Computed values

Task: estimate the r2SCAN ΔSCF on HSE06 geometries result for a Si atom (bonded to 1 S at 2.18 Å and 3 Si at 2.33 to 2.41 Å; bonded to the added S; 0.8 Å into the Si from the interface) at a Si dangling bond (backed by three Si, a model of the Pb1 centre) with added S (charge +1; at the interface) in a stack of SiO$_2$/Si(001) interface (remark: atoms' shifts narrowly missed their lab check; one small model of the interface; the frozen core made Si's shifts 12% too large in test molecules).
Answer: core-level Si 2p binding-energy shift (relative to the same atom without the defect) 0.60 eV

Task: estimate the HSE06 ΔSCF result for a Si atom (bonded to 4 O at 1.58 to 1.84 Å; 3.2 Å from the defect's centre; 5.9 Å into the amorphous SiO2 from the other interface) at an O vacancy (charge +2; 4.6 Å into the amorphous SiO2 from the interface) in a stack of 4H-SiC(1-100)/SiO$_2$ interface structure (remark: atoms' shifts narrowly missed their lab check; one small model of the interface; atoms move off their sites; the frozen core made Si's shifts 12% too large in test molecules; not converged with the cell's size).
Answer: core-level Si 2p binding-energy shift (relative to the same atom without the defect) 1.58 eV